Relaxed structures from a DFT study of amorphous Ti54W36N10; melt-quenched

They can include metastable forms, forms that only their symmetry keeps from distorting, and reference structures, such as a clean host or a free molecule. Many lattices were held, and may come from another functional. Learned potentials proposed many of the starting structures, and made any amorphous part.

A cell of the glass (14 N, 76 Ti and 50 W atoms), relaxed in PBEsol with its volume free:
140
Lattice="12.835 0 0 0 12.835 0 0 0 12.835" pbc="T T T"
Ti 1.843 3.503 0.029
W 9.118 7.28 0.012
Ti 0.736 9.284 0.218
Ti 2.113 11.719 0.293
N 7.763 2.496 0.362
Ti 4.526 4.535 0.411
W 10.765 5.128 0.38
Ti 5.895 8.226 0.433
W 10.999 0.886 0.469
Ti 3.424 1.618 0.605
W 10.611 9.374 0.907
W 6.782 5.947 1.05
N 2.672 9.914 1.037
Ti 9.499 2.918 1.345
Ti 12.211 2.963 1.275
Ti 4.685 10.634 1.251
Ti 7.951 0.755 1.62
N 3.232 3.421 1.588
Ti 0.293 5.506 1.621
Ti 7.435 10.222 1.64
W 0.732 0.69 1.655
Ti 3.478 8.136 1.664
Ti 12.159 11.364 1.7
W 5.323 0.417 1.89
Ti 6.948 3.459 2.038
W 9.023 5.474 2.198
Ti 11.147 7.232 2.248
Ti 2.756 5.264 2.361
Ti 0.857 8.036 2.464
W 8.739 8.203 2.463
Ti 9.48 11.244 2.652
Ti 1.782 2.819 2.798
W 1.913 10.408 2.893
N 8.558 2.086 3.013
W 4.987 5.973 3.001
Ti 10.5 0.889 3.118
Ti 4.504 2.766 3.127
Ti 3.003 0.01 3.158
Ti 5.855 8.61 3.263
N 11.24 11.62 3.418
W 6.37 11.603 3.517
Ti 11.278 4.698 3.598
N 1.273 1.09 3.671
Ti 7.356 6.339 3.897
Ti 11.519 9.583 3.875
W 3.059 7.559 4.203
Ti 0.206 12.277 4.211
W 7.004 1.558 4.307
Ti 8.833 3.66 4.254
W 4.112 10.131 4.304
Ti 12.516 2.287 4.456
Ti 1.079 4.851 4.461
Ti 8.178 9.843 4.491
W 12.807 7.259 4.57
W 6.207 4.202 4.826
Ti 9.97 6.859 4.801
N 11.525 0.697 4.983
W 4.926 0.129 5.1
Ti 3.635 4.556 5.231
W 2.427 1.783 5.314
W 1.298 9.379 5.272
Ti 10.492 11.75 5.271
N 12.295 4.115 5.395
Ti 5.225 6.966 5.729
Ti 2.712 11.617 5.831
Ti 9.93 1.445 5.929
Ti 7.828 12.433 6.125
W 4.917 2.416 6.22
W 2.25 6.403 6.334
Ti 7.901 8.023 6.282
Ti 5.924 10.278 6.327
Ti 10.556 3.9 6.433
Ti 7.713 5.508 6.486
Ti 11.312 8.527 6.491
Ti 12.311 5.861 6.588
Ti 12.77 0.605 6.724
W 12.437 10.832 6.669
Ti 0.715 3.322 6.868
W 3.643 8.982 6.871
Ti 7.769 2.822 6.971
Ti 9.176 10.141 7.065
W 5.521 4.744 7.621
Ti 5.713 0.638 7.804
Ti 9.986 6.375 7.753
Ti 1.097 8.163 7.819
Ti 2.649 0.783 7.87
W 10.375 12.28 7.912
N 8.008 6.969 7.982
W 1.709 10.775 8.126
Ti 3.361 3.445 8.214
W 11.111 1.977 8.275
N 5.176 9.763 8.308
Ti 6.092 7.906 8.536
W 1.232 5.278 8.631
Ti 3.697 6.4 8.6
W 8.405 0.818 8.712
Ti 4.298 11.537 8.716
Ti 7.186 10.659 8.804
W 11.672 4.452 8.936
Ti 11.5 9.816 8.918
Ti 7.64 5.395 9.205
Ti 8.886 8.292 9.273
W 12.77 12.41 9.275
W 3.387 9.073 9.405
Ti 6.612 2.643 9.543
W 9.315 3.326 9.519
N 5.676 6.168 9.532
Ti 12.045 7.139 9.485
Ti 0.905 2.403 9.62
N 7.129 8.877 10.079
W 9.427 11.504 10.215
W 6.387 0.011 10.266
W 3.913 1.701 10.303
W 1.677 7.202 10.482
W 0.835 9.749 10.456
W 2.207 12.41 10.471
W 10.871 0.803 10.567
W 5.293 4.464 10.593
W 2.763 4.587 10.686
Ti 10.009 5.941 10.716
Ti 5.527 9.901 10.925
Ti 6.989 7.039 11.135
Ti 4.333 7.018 11.21
Ti 0.113 4.941 11.312
Ti 10.845 9.225 11.255
W 8.523 1.361 11.606
W 10.953 3.129 11.573
Ti 8.106 9.572 11.727
N 4.007 3.11 11.834
W 12.305 11.598 11.799
W 4.388 12.357 11.805
W 0.668 1.176 11.911
W 3.145 9.394 11.93
Ti 8.022 4.227 12.038
Ti 5.955 2.091 12.347
W 12.103 7.222 12.413
Ti 6.831 12.05 12.609
Ti 2.077 6.431 12.793
N 6.403 10.086 12.772
Ti 9.626 11.736 12.783

A cell of the glass (14 N, 76 Ti and 50 W atoms), relaxed in PBEsol with its volume free:
140
Lattice="12.8511 0 0 0 12.8511 0 0 0 12.8511" pbc="T T T"
Ti 1.739 2.724 0.052
Ti 2.528 12.827 0.169
W 7.29 11.233 0.443
Ti 7.449 1.216 0.488
W 4.531 2.019 0.48
Ti 1.306 7.96 0.456
N 2.871 9.317 0.498
Ti 11.877 2.952 0.636
Ti 5.575 5.802 0.579
Ti 11.86 9.118 0.955
N 8.755 12.695 1.125
Ti 12.651 5.567 1.301
Ti 4.055 8 1.426
Ti 9.891 4.589 1.543
Ti 10.19 11.269 1.5
W 5.132 12.656 1.644
N 3.849 6.017 1.709
Ti 10.335 1.085 1.794
Ti 6.927 7.94 1.837
N 10.051 9.287 1.8
W 3.756 3.976 1.937
W 12.823 11.346 1.879
Ti 6.396 3.449 2.028
Ti 9.829 7.327 2.044
Ti 2.786 10.669 2.126
W 0.199 1.141 2.415
Ti 5.649 10.209 2.422
W 7.698 5.581 2.553
W 2.857 1.343 2.727
Ti 1.355 3.588 2.793
Ti 2.183 6.322 2.876
W 8.358 9.845 2.898
N 5.261 8.217 3.015
Ti 7.834 12.467 2.964
N 0.348 5.266 3.245
Ti 8.787 2.66 3.364
Ti 5.169 6.142 3.414
Ti 11.636 3.793 3.576
W 11.776 6.71 3.64
Ti 0.889 8.996 3.571
Ti 11.012 9.411 3.695
Ti 5.581 1.595 3.805
N 12.692 10.749 3.883
Ti 10.932 11.909 4.011
W 4.136 12.186 3.972
Ti 3.762 8.98 4.169
Ti 1.146 12.301 4.244
N 2.083 7.63 4.433
W 3.605 3.814 4.546
W 9.612 5.386 4.507
Ti 6.49 8.58 4.576
W 7.063 3.992 4.707
Ti 11.342 1.248 4.811
W 9.202 7.93 5.016
Ti 0.932 5.31 5.197
Ti 8.656 10.643 5.343
Ti 6.043 10.96 5.251
Ti 3.301 6.414 5.434
Ti 0.806 2.584 5.5
N 10.6 10.469 5.603
Ti 8.165 0.831 5.719
Ti 3.073 1.291 5.698
W 7.277 6.515 5.682
W 9.655 3.009 5.852
Ti 12.635 10.388 5.904
W 2.968 11.182 5.9
Ti 11.964 7.424 6.073
W 5.487 2.749 6.236
Ti 1.952 8.596 6.199
Ti 11.358 4.759 6.411
N 10.171 1.169 6.527
W 5.383 0.173 6.593
Ti 5.248 5.254 6.6
Ti 4.805 8.07 6.885
Ti 10.496 12.101 6.864
W 0.64 12.764 6.909
W 2.91 4.054 7.068
Ti 8.115 4.452 7.279
Ti 10.227 9.322 7.412
W 9.457 6.824 7.494
Ti 7.338 9.1 7.456
Ti 11.815 1.81 7.644
W 1.686 6.379 7.77
W 7.563 11.904 7.782
Ti 4.798 10.579 7.869
W 1.612 1.938 8.226
Ti 7.013 1.881 8.193
W 0.104 8.507 8.225
Ti 1.713 10.623 8.154
W 3.105 12.701 8.249
Ti 0.371 4.216 8.257
Ti 9.365 1.274 8.413
Ti 4.229 2.185 8.43
Ti 6.844 6.51 8.481
W 12.018 10.864 8.771
W 5.616 4.217 8.977
Ti 11.705 6.351 9.019
W 2.894 8.529 8.962
Ti 10.509 3.877 9.074
Ti 5.423 0.005 9.366
W 3.933 6.2 9.367
N 11.011 1.997 9.514
W 9.359 10.948 9.532
W 5.453 8.584 9.685
W 7.982 3.613 9.938
W 2.312 4.106 9.908
Ti 11.213 0.058 9.993
Ti 8.108 8.438 10.092
Ti 9.134 6.023 10.157
Ti 10.833 8.753 10.25
Ti 1.042 12.429 10.266
W 6.708 10.734 10.4
W 3.496 11.034 10.448
W 7.78 0.43 10.473
Ti 0.039 2.247 10.489
Ti 1.23 6.808 10.525
Ti 0.793 9.484 10.553
W 3.156 1.387 10.741
Ti 5.996 2.366 10.975
W 6.18 6.164 10.975
Ti 9.932 2.111 11.281
Ti 0.09 4.657 11.416
N 9.536 7.69 11.357
W 3.413 8.247 11.541
W 4.143 3.997 11.639
N 1.327 1.086 11.71
W 11.634 10.903 11.737
W 10.364 4.499 11.795
W 5.315 12.811 11.897
Ti 9.427 12.27 12.059
Ti 11.306 6.921 12.17
W 6.213 8.523 12.292
N 0.543 6.323 12.387
Ti 12.456 0.374 12.628
Ti 7.75 4.093 12.566
W 1.481 10.592 12.601
W 8.316 6.649 12.689
Ti 9.155 9.252 12.721
Ti 2.607 5.706 12.825
W 4.509 10.483 12.789

A cell of the glass (14 N, 76 Ti and 50 W atoms), relaxed in PBEsol with its volume free:
140
Lattice="12.8272 0 0 0 12.8272 0 0 0 12.8272" pbc="T T T"
W 5.653 7.777 0.173
Ti 8.636 10.982 0.249
W 11.793 4.599 0.428
W 6.83 0.256 0.512
W 2.476 1.594 0.611
Ti 11.129 1.886 0.63
Ti 2.459 11.289 0.587
Ti 9.68 6.307 0.734
Ti 5.243 2.388 0.813
Ti 0.08 12.533 0.784
W 8.886 3.551 0.868
N 3.038 5.417 0.982
N 0.577 10.519 1.125
W 6.818 5.342 1.266
Ti 1.601 8.698 1.566
Ti 11.164 10.843 1.562
Ti 4.347 9.513 1.657
Ti 9.326 0.439 1.79
Ti 6.952 10.288 1.939
Ti 4.593 12.497 1.894
Ti 11.704 8.209 1.999
Ti 3.155 3.707 2.067
N 6.005 1.121 2.239
Ti 4.296 6.412 2.2
Ti 1.387 5.892 2.273
Ti 9.061 8.643 2.442
Ti 0.323 3.033 2.564
N 10.141 6.975 2.644
W 6.564 7.597 2.691
Ti 7.428 2.508 2.753
Ti 11.521 5.54 2.805
Ti 2.02 0.521 2.915
W 10.238 3.086 2.967
Ti 0.695 10.739 3.045
Ti 11.804 0.334 3.194
Ti 8.641 5.601 3.28
N 1.746 4.241 3.487
W 9.3 11.272 3.492
Ti 4.81 2.094 3.556
Ti 6.772 12.579 3.592
W 5.93 4.791 3.691
W 3.116 8.349 3.681
N 0.553 1.447 3.947
N 11.789 3.978 4.013
W 0.423 7.794 3.977
Ti 3.367 11.023 3.958
Ti 5.748 9.776 4.182
W 9.244 1.164 4.36
Ti 3.341 5.082 4.47
W 11.294 10.014 4.555
W 10.618 7.325 4.678
Ti 2.019 2.654 4.781
Ti 0.397 5.098 4.965
Ti 11.956 2.29 5.097
Ti 5.091 7.101 5.089
Ti 8.29 9.43 5.086
W 7.662 3.661 5.219
W 3.821 0.372 5.29
Ti 10.318 4.627 5.397
Ti 0.81 12.765 5.443
Ti 1.326 9.939 5.467
W 6.656 1.175 5.729
W 10.937 12.375 5.772
Ti 8.266 6.78 5.892
W 2.148 7.218 5.906
W 4.548 2.808 6.04
W 8.378 11.993 6.051
N 3.812 5.973 6.245
W 3.829 9.359 6.223
W 12.429 8.101 6.485
Ti 5.681 11.338 6.513
Ti 5.589 5.092 6.816
Ti 9.282 1.887 6.88
W 2.626 4.449 7.031
Ti 6.257 8.57 6.971
N 8.301 8.589 6.977
Ti 10.163 9.405 7.114
Ti 2.198 1.643 7.25
W 0.041 3.882 7.268
W 12.393 10.941 7.343
Ti 2.863 11.606 7.352
W 11.984 1.333 7.491
Ti 8.404 4.68 7.498
Ti 10.92 6.237 7.628
Ti 4.866 0.691 7.787
W 6.663 2.735 7.858
W 0.89 6.272 8.092
Ti 3.726 6.915 8.063
Ti 1.579 9.144 8.052
Ti 7.752 10.277 8.211
Ti 7.344 0.143 8.29
Ti 10.053 12.246 8.533
N 10.312 1.59 8.657
W 0.825 0.055 8.8
W 4.051 3.095 8.782
Ti 10.889 3.64 8.822
W 6.385 6.748 8.777
Ti 8.761 7.627 8.763
N 11.012 10.315 8.764
W 4.337 9.33 8.869
Ti 1.274 3.019 9.434
Ti 11.933 8.384 9.357
Ti 8.604 2.215 9.621
W 3.281 0.629 9.683
W 5.258 11.489 9.698
W 5.931 4.481 9.81
Ti 8.738 5.043 9.788
W 2.837 5.252 10.132
N 0.739 9.496 10.072
Ti 2.268 10.875 10.145
W 9.632 9.808 10.232
Ti 12.246 11.087 10.168
N 0.342 1.483 10.298
Ti 1.811 7.808 10.282
Ti 11.216 1.187 10.436
Ti 12.706 5.366 10.371
Ti 5.924 1.342 10.525
Ti 6.74 9.019 10.475
W 4.647 7.056 10.644
Ti 7.888 11.847 10.64
W 10.427 6.756 11.059
W 3.549 2.744 11.425
N 1.467 6.168 11.444
Ti 1.317 0.25 11.496
W 10.133 3.72 11.496
Ti 7.365 6.183 11.578
Ti 3.854 9.477 11.636
Ti 0.08 2.72 11.889
Ti 7.118 3.376 11.906
W 10.545 11.975 11.934
W 8.801 1.173 12.036
W 4.164 12.812 12.098
Ti 0.358 9.668 12.165
W 5.872 10.825 12.361
Ti 4.675 4.998 12.495
W 10.628 8.941 12.455
Ti 1.73 4.541 12.587
W 12.671 6.945 12.565
Ti 2.831 7.084 12.684
W 8.144 8.41 12.708
